Simulation summary

PBEsol gives Ni3MnSc2 in Cmmm a unit-cell parameter a of 4.146 angstrom, a b of 12.66 angstrom, a lattice parameter c of 3.187 angstrom, a density of 6.371 g/cm³, an avg. NN distance r_NN of 2.559 angstrom and a minimum first-shell distance around Ni of 2.515 angstrom.
PBEsol gives cesium tetrafluoromanganate(II) (Cs2MnF4) in I4/mmm a magnetic moment per atom of 0.00 μ_B/atom.
HSE12 gives Sr3BaO4 in Cmmm a calculated band gap of 4.62 eV.
r2SCAN gives TiCu2MgSe4 in I-4 a formation energy from the elements of -0.87 eV atom⁻¹.
r²SCAN-L gives CrZrSi4C6 in Pmm2 (-3% strain along [001], no Poisson relaxation) a mean density of states in a window of roughly ±0.4 eV centred on E_F of 0.186 states/eV per atom, a spin polarization near the Fermi level of 32.55 % and a largest single-site spin moment (m_max) of 1.799 μ_B.
vdW-DF3-opt2 gives ZnZr4In5 in P4/mmm a mean density of states in a window of roughly ±0.2 eV centred on E_F of 0.593 states/eV per atom.
HSE06 gives Ni3AgCu2Sn2 in R3m a calculated band gap of 0.00 eV.
optPBE-vdW gives CdSiN2 in R-3m (with the lattice vectors of CdCN2) a mean density of states in a window of roughly ±0.2 eV centred on E_F of 0.162 states/eV per atom and a Fermi velocity averaged over the Fermi surface of 2.949 10⁵ m/s.
PBEsol predicts that Heusler Co2MnSi in Fm-3m (ε_biax = +1.2% in the (001) plane) has a mean density of states in a window of roughly ±0.2 eV centred on E_F of 0.303 states/eV per atom, a Fermi velocity averaged over the Fermi surface of 5.171 10⁵ m/s, a spin polarization near the Fermi level of 98.13 %, a largest single-site spin moment (m_max) of 2.852 μ_B, an E_strain of 3.146 meV/atom and a half-trace of the in-plane stress tensor (compression negative) of 3.854 GPa. When unstrained Co2MnSi (L21, Fm-3m) is measured, the ordered moment is 3.6 μB (for Mn).
LDA (VWN) gives Al3TiN4 in Pm-3m a mean density of states in a window of roughly ±0.2 eV centred on E_F of 0.171 states/eV per atom.
SevenNet-0 (machine-learned potential) gives RuWV6 in P4/mmm an elastic stiffness constant C44 of 20.92 GPa, a Voigt-Reuss-Hill Poisson ratio ν_VRH of 0.439, an aggregate compressional wave velocity V_P of 5.483 km s⁻¹, an isotropic aggregate V_S of 1.806 km s⁻¹ and a Θ_D (elastic) of 255.2 K.
EAM (force field) gives Au7Ni2 in P-31m an average volume per atom of 15.8 Å³/atom.
PBEsol gives titanium tritelluride (TiTe3) in P4/mmm (remark: doubtful) a Fermi velocity averaged over the Fermi surface of 4.394 10⁵ m/s.
HSE06 gives FeLaMg2Ba in P4/mmm (ε_biax = -1% in the (001) plane) a mean density of states in a window of roughly ±0.2 eV centred on E_F of 0.489 states/eV per atom.
SOGGA gives Co4Ni5 in I4/mmm a magnetic moment per atom of 1.07 μ_B/atom.
HSE06 gives Ni4ZrHf in F-43m a formation energy from the elements of -0.33 eV atom⁻¹.